Calculated properties

| crystal | system | method | volume [Å³ per atom] |
|---|---|---|---|
| 211 MAX phase AlV₂C | -1% biaxial strain in the (11-20) plane | DFT-PBEsol | 11.5 |